DFT results

Within r²SCAN, Hf2TiIr3 (Immm) is found to have a bare intraband plasma frequency ħω_p of 3.78 eV, a minimum Drude plasma frequency over polarization directions of 2.58 eV, a lowest volume plasmon energy Ep of 15.57 eV, a solar absorptivity of the opaque material of 46 %, a visible light transmittance of a 10 nm film of 20 % and a bandwidth of hyperbolic dispersion of 0.00 eV.
tetragonal Hf2TaRu5B2 (P4/mbm, tetragonal) was studied in r²SCAN, where its bare intraband plasma frequency ħω_p equals 2.73 eV, its minimum Drude plasma frequency over polarization directions equals 2.67 eV, its solar absorptivity of the opaque material equals 49 %, its visible light transmittance of a 10 nm film equals 14 %, its bandwidth of hyperbolic dispersion equals 0.00 eV and its absorptive part ε2 of the interband dielectric function averaged from 800 to 2500 nm equals 12.
tetragonal La5SnSb4 (I4/m, tetragonal) was studied in r²SCAN+rVV10, where its bare intraband plasma frequency ħω_p equals 2.40 eV, its minimum Drude plasma frequency over polarization directions equals 2.12 eV, its lowest volume plasmon energy Ep equals 9.73 eV, its solar absorptivity of the opaque material equals 62 %, its visible light transmittance of a 10 nm film equals 45 % and its bandwidth of hyperbolic dispersion equals 0.00 eV.
BaSr2Pd2 (P4/mbm) was studied in r²SCAN, where its bare intraband plasma frequency ħω_p equals 1.98 eV, its minimum Drude plasma frequency over polarization directions equals 1.68 eV, its lowest volume plasmon energy Ep equals 6.62 eV, its LSPR quality factor −ε′/ε″ (λ = 633 nm) equals 0.00, its solar absorptivity of the opaque material equals 47 % and its visible light transmittance of a 10 nm film equals 34 %.